formula; symmetry; system; method; calculated band gap [eV]
MgZnSi2P4; #82; -; HSE06; 2.04
Mn2ZnGaGe2; #63; -; HSE12s; 0.00
Mg2Pd3Sn; #164; -; HSE06; 0.00
Ga4Al4TeSe7; P3m1; -2% uniaxial strain along [11-20]; DD-RSH-CAM+SOC; 1.10